First-principles data

DFT-PBE run on Ga2O3 in R3m finished: lowest zone-center optical phonon frequency (negative if imaginary) = 120.3 cm⁻¹
GFN1-xTB (tight binding) run on SnC5Si2 in P3m1 finished: lowest zone-center optical phonon frequency (negative if imaginary) = 70.59 cm⁻¹
PET-OMat-S (machine-learned potential) run on Mg3Sb2 in P-3m1, +1% biaxial strain in the (11-20) plane, other dimensions held finished: lowest zone-center optical phonon frequency (negative if imaginary) = 68.97 cm⁻¹
PET-OMat-S (machine-learned potential) run on tetragonal Sn2RbCsCl6 in P4/mmm finished: lowest zone-center optical phonon frequency (negative if imaginary) = -34.83 cm⁻¹
PET-OMat-S (machine-learned potential) run on WZ indium monoarsenide finished: lowest zone-center optical phonon frequency (negative if imaginary) = 41.27 cm⁻¹
SevenNet-l3i5 (machine-learned potential) run on hexagonal PtFeSb in P-62m finished: lowest zone-center optical phonon frequency (negative if imaginary) = -31.77 cm⁻¹
rev-vdW-DF2 run on rhombohedral germanium(II) sulfide in R3m, biaxial ε_∥ = -1%, (0001) plane finished: lowest zone-center optical phonon frequency (negative if imaginary) = 131.2 cm⁻¹
DFT-PBE run on rhombohedral ordered Ga0.5Al1.5S3 in R3, biaxial ε_∥ = -0.8%, (0001) plane finished: lowest zone-center optical phonon frequency (negative if imaginary) = 107.5 cm⁻¹, direction-averaged optical dielectric constant = 7.995, static refractive index n(0) averaged over directions = 2.827, birefringence (n_e − n_o) = 0.047
PET-OMAD-S (machine-learned potential) run on tetragonal AlMoN2 in P4/mmm, same cell size and shape as MoVN2 finished: lowest zone-center optical phonon frequency (negative if imaginary) = 219.3 cm⁻¹
PET-OMat-S (machine-learned potential) run on Y4GaAlSb6 in Pm finished: lowest zone-center optical phonon frequency (negative if imaginary) = 27.09 cm⁻¹
DFT (r2SCAN) run on cubic perovskite potassium trifluoronickelate in Pm-3m, biaxial ε_∥ = -0.75%, (001) plane (remark: not the ground state) finished: lowest zone-center optical phonon frequency (negative if imaginary) = 130.1 cm⁻¹
DFT (LDA) run on hexagonal-diamond germanium in P63/mmc, biaxial ε_∥ = +2.4%, (0001) plane finished: lowest zone-center optical phonon frequency (negative if imaginary) = 55.23 cm⁻¹
CHGNet 0.3.0 (machine-learned potential) run on rock-salt neodymium monosulfide, +2.4% axial strain along [001] at fixed cross-section finished: lowest zone-center optical phonon frequency (negative if imaginary) = 148.8 cm⁻¹
PET-MAD-S 1.6 (machine-learned potential) run on TiNiSi in F-43m, -2.4% biaxial strain in the (110) plane finished: lowest zone-center optical phonon frequency (negative if imaginary) = 320.9 cm⁻¹
PBEsol+D3 run on orthorhombic boron thiophosphate in I222, biaxial ε_∥ = +3.6%, (001) plane finished: lowest zone-center optical phonon frequency (negative if imaginary) = 91.11 cm⁻¹
PW91 run on CdAs2 in I4122, +3% biaxial strain in the (001) plane, other dimensions held finished: lowest zone-center optical phonon frequency (negative if imaginary) = 50.08 cm⁻¹